DFT results

Crystal  Space group  System  Method  Remark  Result
Sc6As2S  C2/m  (010) surface, 7.4 Å film  r2SCAN meta-GGA  -  D(E) averaged from about 0.2 eV below to about 0.2 eV above E_F 1.058 states/eV per atom
(110) HgTl surface  Pm-3m  13.3 Å slab  optB86b-vdW  -  D(E) averaged from about 0.2 eV below to about 0.2 eV above E_F 0.476 states/eV per atom
YbCuBi  P63mc  -  rev-vdW-DF2  doubtful  D(E) averaged from about 0.2 eV below to about 0.2 eV above E_F 0.079 states/eV per atom
Au2Al  Fm-3m  -  r2SCAN meta-GGA  -  D(E) averaged from about 0.2 eV below to about 0.2 eV above E_F 0.317 states/eV per atom; average Fermi velocity 13.72 10⁵ m/s
(11-20) PtAgBi6 surface  R-3  7.0 Å slab  MGGAC  -  D(E) averaged from about 0.2 eV below to about 0.2 eV above E_F 0.357 states/eV per atom
BaPd2InGe  P4/nmm  (100) surface, 9.0 Å film  r2SCAN+D3(BJ)-ATM  doubtful  D(E) averaged from about 0.2 eV below to about 0.2 eV above E_F 0.705 states/eV per atom
(110) CaIn2SnBi2 surface  Pmc21  4.2 Å slab  DFT (PBEsol)  -  D(E) averaged from about 0.2 eV below to about 0.2 eV above E_F 0.254 states/eV per atom
(110) Ir4PtAl5 surface  P4/mmm  6.2 Å slab  DFT-LDA  -  D(E) averaged from about 0.2 eV below to about 0.2 eV above E_F 0.574 states/eV per atom
(10-10) Mg2Tl surface  P-62m  7.0 Å slab  HSE06 hybrid DFT  doubtful  D(E) averaged from about 0.2 eV below to about 0.2 eV above E_F 0.222 states/eV per atom
Ta5Nb3  P4/mmm  (110) surface, 7.0 Å film  DFT (PBEsol)  doubtful  D(E) averaged from about 0.2 eV below to about 0.2 eV above E_F 1.338 states/eV per atom
(001) Cu4MnSe4 surface  I-42m  5.6 Å slab  DFT (PBEsol)  -  D(E) averaged from about 0.2 eV below to about 0.2 eV above E_F 0.558 states/eV per atom; spin polarisation in the vicinity of the Fermi level 95.48 %; maximum local spin moment 3.129 μ_B
(100) CaRuCuSi2 surface  I-4m2  9.9 Å slab  DFT (PBEsol)  -  D(E) averaged from about 0.2 eV below to about 0.2 eV above E_F 0.498 states/eV per atom